Simulation summary

BaCa$_{2}$Ir [Cmcm, #63], Mössbauer signal from 193Ir nuclei by r2SCAN+rVV10 -> δ$_{IS}$ (Ir, rel. to Ir metal) 2.23 mm/s
Y2RuIrGa [Imm2], 193Ir Mössbauer spectrum by r2SCAN -> δ$_{IS}$ (Ir, rel. to Ir metal) 1.55 mm/s
Na$_{4}$Rh$_{3}$IrS$_{8}$ [R$\bar{3}$m, #166], Mössbauer signal from 193Ir nuclei by r2SCAN -> δ$_{IS}$ (Ir, rel. to Ir metal) -0.84 mm/s
Zr$_{2}$IrGa$_{2}$ [P4/mbm, #127], Mössbauer signal from 193Ir nuclei by r2SCAN -> δ$_{IS}$ (Ir, rel. to Ir metal) -0.08 mm/s
FeNiIrZn [I$\bar{4}$m2, #119], Mössbauer signal from 193Ir nuclei by r2SCAN -> δ$_{IS}$ (Ir, rel. to Ir metal) 0.21 mm/s
Y$_{2}$Ir$_{2}$In [Immm, #71], Mössbauer signal from 193Ir nuclei by r2SCAN -> δ$_{IS}$ (Ir, rel. to Ir metal) 1.24 mm/s
NbIr$_{2}$Cu [I4/mmm, #139], Mössbauer signal from 193Ir nuclei by r2SCAN -> δ$_{IS}$ (Ir, rel. to Ir metal) 0.73 mm/s
LaNiIrSnP [P4/nmm, #129], Mössbauer signal from 193Ir nuclei by r2SCAN -> δ$_{IS}$ (Ir, rel. to Ir metal) -0.80 mm/s
Tb6IrI10 [P-1], 193Ir nuclear gamma resonance (NGR) spectrum by r2SCAN+rVV10 -> δ$_{IS}$ (Ir, rel. to Ir metal) 3.42 mm/s
Ba$_{3}$Ir$_{2}$Si$_{4}$ [C2/m, #12], Mössbauer signal from 193Ir nuclei by r2SCAN -> δ$_{IS}$ (Ir, rel. to Ir metal) 0.68 mm/s
BaIrAuBi$_{2}$ [P2$_{1}$/m, #11], Mössbauer signal from 193Ir nuclei by r2SCAN+rVV10 -> δ$_{IS}$ (Ir, rel. to Ir metal) -0.18 mm/s
HfIrAl$_{2}$ [Cmcm, #63], Mössbauer signal from 193Ir nuclei by r2SCAN -> δ$_{IS}$ (Ir, rel. to Ir metal) 1.16 mm/s